Computed values

Within MACE-MPA-0 (machine-learned potential), Mg5HgO6 (space group Cmmm, No. 65) is found to have a bulk modulus B of 138 GPa.